1. BN (F-43m), O on N's site next to S on N's site, charge +1, spin 1/2, about Cs symmetry, nucleus: N with 4 B at 1.53 to 1.58 Å, 4.0 Å from the atom with the most spin: DD-PBE0 on HSE06 geometries (remark: this charge is never the stable one; the sign means little, as η is near 1) ¹⁴N NQCC -0.43 MHz
2. wurtzite AlN (P63mc), Ge on Al's site next to Si on Al's site, charge +1, spin 1/2, about Cs symmetry, nucleus: N with 1 Si at 1.72 Å, 2 Al at 1.89 Å and 1 Ge at 2.24 Å, 2.24 Å from the atom with the most spin: r2SCAN on HSE06 geometries (remark: this charge is never the stable one) ¹⁴N NQCC -0.83 MHz, local spin population from Voronoi analysis 0.228 electrons
3. β-Si3N4, Si(N)-Ge(Si) complex, charge +2, spin 1/2, on the N site with 3 Si at a mean 1.74 Å, about Cs symmetry, nucleus: N with 3 Si at 1.73 Å, 5.39 Å from the atom with the most spin, mean of 2 alike: r2SCAN on HSE06 geometries ¹⁴N NQCC -2.30 MHz, local spin population from Voronoi analysis 0.005 electrons
4. Si2N2O (Cmc21), Cr on Si's site, charge -2, spin 2, about C1 symmetry, nucleus: N with 2 Si at 1.65 Å and 1 Cr at 2.02 Å, 2.02 Å from the atom with the most spin: r2SCAN on HSE06 geometries ¹⁴N NQCC -1.32 MHz, local spin population from Voronoi analysis 0.045 electrons